DFT results

[DFT-HSE06] CuEuGe3 (I4mm): lowest optical phonon at the zone centre (negative if imaginary) = 82.02 cm⁻¹
[DFT-r2SCAN] CdAgNaSiTe4 (I-4): formation energy = -0.43 eV per atom
[r2SCAN+D3(BJ)-ATM] IrRbS2 (R3m): mean electron effective mass = 0.44 electron masses
[DFT-PBEsol] MgCd4Se5 (I-4m2): bulk modulus = 51 GPa
[EAM (force field)] CoPtNi2 (P4/mmm): shear modulus (Hill average) = 63.50 GPa, Young's modulus (Hill average) = 172.6 GPa, elastic constant C11 = 251.5 GPa, elastic constant C12 = 183.3 GPa, elastic constant C13 = 180.4 GPa, elastic constant C33 = 244.2 GPa
[DFT-HSE06] Cd3K6O (C2/m) (remark: without LO-TO splitting): highest zone-center phonon frequency = 267 cm⁻¹
[HSE06+D3(BJ)] V3S2 (I4/mmm), under an applied pressure of 3 GPa: volume = 12.5 Å³ per atom
[DFT-r2SCAN] BeK2Rb2As2 (R-3m): formation energy = -0.55 eV per atom
[DFT-PBEsol] Bi2SnCd (I-42d): density of states within about 0.4 eV of the Fermi level = 0.163 states/eV per atom, shear modulus (Hill average) = 12.10 GPa, Young's modulus (Hill average) = 32.72 GPa, elastic constant C11 = 46.60 GPa, elastic constant C12 = 32.24 GPa, elastic constant C13 = 31.49 GPa
[DFT-HSE06] Al4Ga3Sr (P4/mmm): elastic constant C33 = 122.1 GPa, elastic constant C44 = 46.79 GPa, Poisson's ratio (Hill average) = 0.253, longitudinal speed of sound in a polycrystal = 5.176 km/s, transverse speed of sound in a polycrystal = 2.975 km/s, elastic Debye temperature = 359.7 K
[r2SCAN+rVV10] RbFeS2 (C2/c), on the lattice of RbFeSe2: net magnetic moment = 0.00 μB per atom
[DFT-r2SCAN] SrPtAl2 (R3m): density of states within about 0.2 eV of the Fermi level = 0.477 states/eV per atom, mean Fermi velocity = 5.583 10⁵ m/s, Drude plasma energy (mean over directions) = 4.613 eV, Drude plasma energy (in the basal plane) = 4.927 eV, Drude plasma energy (along c) = 3.911 eV, resistivity times mean free path, ρλ (mean over directions) = 16.02 10⁻¹⁶ Ω m²
[DFT-HSE06] RbCsSbF5 (Amm2), -0.8% isotropic strain within the (100) plane: theoretical band gap = 6.14 eV
[DFT-PBEsol] RhTiSi (P6_3/mmc): elastic constant C33 = 269.6 GPa, elastic constant C44 = 41.12 GPa, Drude plasma energy (mean over directions) = 5.808 eV, Drude plasma energy (in the basal plane) = 4.240 eV, Drude plasma energy (along c) = 8.077 eV, resistivity times mean free path, ρλ (mean over directions) = 7.898 10⁻¹⁶ Ω m²
[DFT-r2SCAN] V5Co (P4/mmm): lowest optical phonon at the zone centre (negative if imaginary) = 96.09 cm⁻¹
[DFT-HSE06] Mg2Ge2As3P (C2): theoretical band gap = 1.79 eV